Calculated properties

According to HSE06, a neutral missing selenium atom (site 2 of 3) in Mo3 Se6 Te2 W1 (No. 44) (relative to the pure elements, supercell of 24 atoms) (remark: doubtful: it includes the strain energy of another functional's geometry) has an energy of formation of 3.39 eV.
At the HSE06 level, Mg3Y3CuZnAl (P-6) shows a density of states N(E) averaged over approximately E$_F$ ± 0.4 eV of 0.586 states/eV per atom.
According to PBEsol+D3, Al2 As5 Ga5 Sb2 (No. 8) has a calculated HOMO-LUMO energy gap ΔE$_{HL}$ of 0.000 eV.
According to PET-OMat-S (machine-learned potential), FeCo3B4 (Cm) has an atomic volume of 7.8 Å^3/atom.
At the PET-MAD-S 1.6 (machine-learned potential) level, neutral copper on the palladium site in Cu2 La5 Pd1 (No. 69) (relative to the pure elements, supercell of 32 atoms) (remark: doubtful: it relaxed to a cell whose proportions differ from the given one's by over 8%) shows an energy of formation of 1.31 eV.
According to r2SCAN+SOC, a neutral missing palladium atom (site 1 of 5) in La3 Pd12 Ti1 (No. 123) (relative to the pure elements, supercell of 32 atoms) (remark: doubtful: it includes the strain energy of another functional's geometry) has an energy of formation of 1.34 eV.
At the HSEsol level, a neutral O vacancy (next to 2 O, 1 Ru and 2 W) in RuWO5 (Pmma) (28-atom cell) shows a density of states N(E) averaged over approximately E$_F$ ± 0.4 eV of 0.134 states/eV per atom.
According to r2SCAN, a cadmium substitutional on silver (site 1 of 3) in Ag3 Cs1 F6 (No. 1) (sublattice concentration 1/9) has an a of 6.095 Å, a cell length b of 6.127 Å, a unit cell dimension c of 6.182 Å and a mean distance between the dopant and its 6 nearest neighbours of 2.230 Å.
According to PBEsol, a lithium substitutional on gold in Au4 Yb1 (No. 12) (sublattice concentration 1/24) (remark: doubtful: two programs disagree under PBEsol) has a density of states N(E) averaged over approximately E$_F$ ± 0.4 eV of 3.182 states/eV per atom.
At the r2SCAN level, a sheet of FeGeOSe (Pca21) (1 layer) (remark: not the ground state) shows a magnetic moment of 1.00 μB/atom.
At the LDA level, a gallium substitutional on silicon in Al3 Fe1 Si2 Ti3 (No. 157) (sublattice concentration 1/6) (remark: doubtful: it includes the strain energy of another functional's geometry) shows a substitutional energy of 0.28 eV.
At the PBEsol level, a (110)-oriented film of Fe4 Ge1 (about 9 Å thick, with molybdenum in place of the outermost iron) shows an average nearest-neighbor distance ⟨d$_{NN}$⟩ of 2.418 Å, a thickness t measured between outermost atomic centres of 7.787 Å and a d$_{NN}$ between a substituted site and the rest of the film of 2.397 Å.
According to r2SCAN+D3(BJ), VSn2TaSe8 (P2/m) has an a of 6.655 Å, a cell length b of 3.639 Å, a unit cell dimension c of 12.02 Å, a crystal density of 6.283 g/cc, an average nearest-neighbor distance ⟨d$_{NN}$⟩ of 2.593 Å and a conventional unit cell angle β of 90.01 °.
At the HSE12s level, a neutral missing vanadium atom in N4 Nb2 Ta1 V1 (No. 187) (simulation box of 32 atoms) shows a M$_{tot}$ per cell of 1.982 μ_B and a maximum local spin moment of 0.793 μ_B.
At the HISS level, a 2D form of S3 Se1 Sn1 Ti1 (No. 8) (1 layer thick) (remark: doubtful) shows a valence band maximum below the vacuum level of 6.98 eV.
At the PBEsol level, the (001) surface of Li9BiSb2 (Immm) (6.9 Å film) shows a valence band maximum below the vacuum level of 3.98 eV.
According to HSE06, Co2 In3 (No. 164) has a density of states N(E) averaged over approximately E$_F$ ± 0.2 eV of 0.363 states/eV per atom, a near-E$_F$ spin polarization of -46.46 % and a maximum local spin moment of 1.731 μ_B.
At the HSE06 level, an antimony substitutional on oxygen in sinoite (disilicon dinitride oxide) (8.33% Sb doping) shows a calculated largest energy gap near the Fermi level of 2.898 eV, a calculated HOMO-LUMO energy gap ΔE$_{HL}$ of 1.969 eV, a M$_{tot}$ per cell of 1 μ_B and a maximum local spin moment of 0.304 μ_B.
According to PBEsol, P substituting for V in VSe (P63/mmc) (1 in 18) (remark: not the ground state) has a substitutional energy of 2.15 eV.
At the r2SCAN level, a (100) slab of Al1 P3 Si1 (No. 62) (8.8 Å thick film) (remark: doubtful: the cells may differ in a second way, such as a distortion that only some of them made, so their differences needn't come from the stated change) shows an electron affinity of 4.28 eV.
According to PBEsol, a rhenium substitutional on titanium in NiAs-type titanium monoselenide (sublattice concentration 1/18) has a density of states N(E) averaged over approximately E$_F$ ± 0.4 eV of 0.651 states/eV per atom.
At the HSE06 level, a (010) slab of Fe2 Mn1 Ni3 (No. 38) (5.2 Å thick film) (remark: doubtful: it includes the strain energy of another functional's geometry) shows a γ$_{surf}$ of 1.61 J/m2.
At the LC-ωPBE level, a selenium substitutional on oxygen (4-fold site) in hexagonal lanthanum oxide (No. 164) (sublattice concentration 1/27) shows a calculated largest energy gap near the Fermi level of 9.711 eV and a calculated HOMO-LUMO energy gap ΔE$_{HL}$ of 9.711 eV. In experiments on undoped La2O3 (P-3m1), the band gap is 6.0 eV.
At the HSE06 level, a neutral missing oxygen atom (site 3 of 4) in Fe1 Li1 O4 Si1 (No. 7) (relative to the pure elements, supercell of 28 atoms) shows an energy of formation of 5.62 eV.
According to optB88-vdW, a (100) slab of Pd7 Ti1 (No. 139) (9.7 Å thick film) has a work function Φ of 4.86 eV.
At the r2SCAN+rVV10 level, the (110) surface of Rh8Pd (I4/mmm) (11.4 Å film) shows a density of states N(E) averaged over approximately E$_F$ ± 0.2 eV of 1.524 states/eV per atom.
According to r2SCAN, Os substituting for Fe in Ba3RuFe2O9 (P-3m1) (1 in 4) has an a of 5.689 Å, a unit cell dimension c of 6.988 Å, a mean distance between the dopant and its 6 nearest neighbours of 1.956 Å and a ΔV/V (per-atom volumes) of 2.701 %.
At the r2SCAN level, an oxygen substitutional on carbon (site 1 of 2) in C2 N3 Nb4 W1 (No. 156) (sublattice concentration 1/8) shows a density of states N(E) averaged over approximately E$_F$ ± 0.4 eV of 0.256 states/eV per atom.
According to MACE-MPA-0 (machine-learned potential), MgCu2SiTe2S2 (Pmn21) has an atomic volume of 23.5 Å^3/atom.
According to r2SCAN+D3(BJ), Ga1 In2 Se2 Te1 (No. 156) has a heat of formation of -0.56 eV/atom.
According to LAK, a selenium substitutional on sulfur (site 1 of 2) in H1 S2 Ta1 (No. 160) (sublattice concentration 1/14) has a calculated largest energy gap near the Fermi level of 2.387 eV and a calculated HOMO-LUMO energy gap ΔE$_{HL}$ of 2.387 eV.
According to PBEsol, K2 Na1 P1 (No. 186) (remark: doubtful: the gap is so narrow that the bands may be inverted) has a hole conductivity effective mass (directional harmonic mean) of 1.339 mₑ.